WC predicts that HfTiAg in I4mm has a density of states within about 0.2 eV of the Fermi level of 0.527 states/eV per atom and a mean Fermi velocity of 3.860 10⁵ m/s.